Simulation summary

[SevenNet-l3i5 (machine-learned potential)] elemental lithium (Im-3m), H_i (q = 0), 54-atom cell, from the pure elements: formation energy E_f = -0.73 eV
[DFT (PBEsol)] GeO8Sn3 (Immm), Bi_Sn (site 2 of 2), 1 in 6: calculated maximum bandgap in the neighbourhood of the Fermi energy = 0.247 eV, calculated ε(lowest unoccupied) − ε(highest occupied) = 0.000 eV
[HSE06 hybrid DFT] Ge9Si2Sn (Cm): calculated band-gap energy = 0.34 eV
[rev-vdW-DF2] 3R-niobium(IV) sulfide, Sb_Nb, 8.33% Sb: DOS within ~0.4 eV of EF = 0.543 states/eV per atom
[PBE+D3(BJ)] S4SnZr (P2/m): average interlayer spacing = 5.703 Å
[DFT (PBEsol)] AlN2Sc (P4/mmm), (110) surface, 4.3 Å film: γ_surf = 1.23 J/m²
[DFT (PBE)] C4NbTi3 (Pmmm): DOS within ~0.4 eV of EF = 0.241 states/eV per atom
[HSE06 hybrid DFT] Al3PAsSb (Cm), neutral Sb vacancy, 36-atom cell: total magnetic moment per cell = 0.999 μB, largest atomic spin magnetic moment = 0.121 μB
[r2SCAN meta-GGA] Cu4Pt (Immm): calculated band-gap energy = 0.00 eV
[DFT (PBE)] cubic rubidium tetrahydridoborate (F-43m), (001) surface, 13.9 Å film: electron affinity = 0.92 eV
[PBE+D3(BJ)] BiN2SbSr6 (Fm-3m) (remark: doubtful: it includes the strain energy of another functional's geometry): Sr3NSb–Sr3NBi mixing energy (Pm-3m endmembers as reference) = 0.636 meV/atom
[HSE03] La4N2S3 (Pnnm), (100) surface, 13.6 Å film (remark: doubtful: the cells may differ in a second way, such as a distortion that only some of them made, so their differences needn't come from the stated change): calculated lowest direct bandgap = 1.305 eV
[DFT (PBEsol)] MoSi4W (Cmme): heat of formation = -0.53 eV/atom
[rev-vdW-DF2] hafnium(III) nitride (P63/mmc) (remark: doubtful): Fermi-surface average of vF = 4.992 10⁵ m/s
[DFT (PBE)] Al2InN3 (Cm), V_In (q = 0) (site 2 of 2), 36-atom cell: average outward relaxation of the first-neighbor shell around the defect = 0.107 Å, maximum atomic displacement in the host lattice = 0.178 Å
[DFT (PBEsol)] Mo3Si2Zr3 (R32), Zn_Si, under -2% of biaxial strain in the (0001) plane ({111} on the underlying cubic axes), 12.5% Zn: DOS within ~0.4 eV of EF = 0.981 states/eV per atom
[DFT (PBEsol)] MgZn5Te6 (P1), I substituting for Te (site 6 of 6), 1 in 12: calculated maximum bandgap in the neighbourhood of the Fermi energy = 1.220 eV, calculated ε(lowest unoccupied) − ε(highest occupied) = 0.000 eV
[DFT (PBEsol)] GeLaPt2Si, (010) surface slab, about 11 Å thick ({100} on the underlying tetragonal axes), with Lu for the outermost La: DOS within ~0.2 eV of EF = 0.504 states/eV per atom
[PET-OMat-S+D3(BJ) (machine-learned potential)] InGaAlSbAs2 (Pm): volume = 26.7 A^3/atom
[PBE0@PBE] lutetium sesquiselenide (Immm), (010) surface, 8.3 Å film: ionization potential (IP) = 6.36 eV
[DFT-LDA] Hf2S3Se3Ti (Cm), 2D sheet, 1 layer: ionization potential (IP) = 5.84 eV
[PET-OMat-S (machine-learned potential)] AgHfTi (I4mm): lowest zone-centre optic mode frequency (negative when imaginary) = 102.8 cm^-1
[DFT (PBE)] lanthanum metal, (10-10) surface slab, about 10 Å thick: work function = 3.06 eV
[revPBE] w-boron nitride, (10-10) surface, 8.8 Å film: electron affinity = 2.38 eV; vs experiment: BN (cubic, F-43m): electron affinity = -0.3 eV
[DFT (PBEsol)] AlGaN3Sc (P3m1), (11-20) surface, 6.1 Å film: ionization potential (IP) = 4.44 eV
[DFT (PBE)] InN6Sc5 (Cmmm), V_Sc (q = 0) (site 3 of 3), 24-atom cell: average outward relaxation of the first-neighbor shell around the defect = 0.139 Å, maximum atomic displacement in the host lattice = 0.160 Å
[DFT (PBE)] InNTiZr (P-6m2), (11-20) surface, 8.0 Å film: DOS within ~0.2 eV of EF = 0.611 states/eV per atom
[DFT (PBE)] CHfN2Zr2 (Immm): DOS within ~0.4 eV of EF = 0.260 states/eV per atom
[r2SCAN meta-GGA] Cu2MnSn (Cmcm), (001) surface, 8.6 Å film (remark: doubtful: it includes the strain energy of another functional's geometry): γ_surf = 0.87 J/m²
[DFT (PBE)] CrB-type CaSi (Cmcm), (001) surface, 9.7 Å film (remark: doubtful): DOS within ~0.2 eV of EF = 0.246 states/eV per atom
[DFT-LDA] Sb4Se3Te3 (Pm), sheet, 2 layers (remark: doubtful: the k-points may have missed a band edge, or a crossing of bands): electron affinity = 4.11 eV
[PET-OMAD-S (machine-learned potential)] GePdPtSi (Pmc21): volume = 15.3 A^3/atom